DFT results

[r2SCAN] BiPdSbO6 [P312]: distance between the nearest antimony and oxygen atoms = 1.99 Å, distance between the nearest palladium and oxygen atoms = 2.00 Å, distance between the nearest bismuth and oxygen atoms = 2.37 Å
[r2SCAN] Zn2Sr3P4 [C2/m, no. 12]: shortest P–P bond length = 2.25 Å, distance between the nearest zinc and phosphorus atoms = 2.48 Å, distance between the nearest strontium and phosphorus atoms = 3.00 Å
[r²SCAN+U] BaFe2F7 [P-1]: distance between the nearest iron and fluorine atoms = 1.88 Å, distance between the nearest barium and fluorine atoms = 2.65 Å
[r2SCAN] Ru2AsP3 [Pm]: shortest P–P bond length = 2.29 Å, distance between the nearest arsenic and phosphorus atoms = 2.32 Å, distance between the nearest ruthenium and phosphorus atoms = 2.32 Å
[r²SCAN+rVV10] CaV2O2F8 [C2/m]: distance between the nearest vanadium and oxygen atoms = 1.55 Å, distance between the nearest vanadium and fluorine atoms = 1.80 Å, distance between the nearest calcium and fluorine atoms = 2.31 Å
[r²SCAN+U] cubic perovskite KMnF3 [Pm-3m]: distance between the nearest manganese and fluorine atoms = 2.10 Å, distance between the nearest potassium and fluorine atoms = 2.97 Å
[r²SCAN+U] γ-LiFeO2 [I41/amd]: distance between the nearest iron and oxygen atoms = 2.02 Å, distance between the nearest lithium and oxygen atoms = 2.03 Å
[r2SCAN] RhHoSr3O6 [R-3c, no. 167]: distance between the nearest rhodium and oxygen atoms = 2.08 Å, distance between the nearest holmium and oxygen atoms = 2.26 Å, distance between the nearest strontium and oxygen atoms = 2.52 Å